When AgCu2Al2 in P3m1 is calculated with DFT-r2SCAN, the atomic volume is 15.0 Å³/atom.
When orthorhombic GeTi in Cmcm is calculated with DFT-r2SCAN, the cell length a is 3.620 angstrom, the b-axis length is 9.569 angstrom, the unit cell dimension c is 3.688 angstrom, the ρ_calc is 6.263 g cm⁻³ and the mean nearest-neighbour distance is 2.560 angstrom. When GeTi (orthorhombic, Pmm2) is measured, the density is 5.86 g/cm³.